First-principles data

r2SCAN predicts that the (100) surface of PdMgSrSi2 (space group I-4m2) (8.5 Å thick film) has a vacuum work function of 3.50 eV.
r2SCAN predicts that the (100) surface of Ga3ZnY4 (space group Imm2) (9.9 Å thick film) has a vacuum work function of 3.23 eV.
r2SCAN gives the (11-20) surface of MoNbTi2C4 (space group R-3m) (6.1 Å thick film) a vacuum work function of 3.92 eV.
PBEsol predicts that the (110) surface of CrTa5 (space group C2/m) (9.1 Å thick film) has a vacuum work function of 3.85 eV.
r2SCAN-L gives the (101) surface of In5NiRh4 (space group P4/mmm) (9.2 Å thick film) a vacuum work function of 3.91 eV.
PBEsol gives the (101) surface of BiZr (space group P4/nmm) (13.4 Å thick film) a vacuum work function of 3.49 eV.
HSE06 predicts that the (010) surface of Zn5Co2La (space group Immm) (7.2 Å thick film) has a vacuum work function of 3.91 eV.
PBEsol predicts that a (100)-oriented film of Zn4Pt2Ba (film thickness ~8 Å, plane indexed on the ordered lattice, Cd replacing the outermost Zn atoms) has a vacuum work function of 3.85 eV.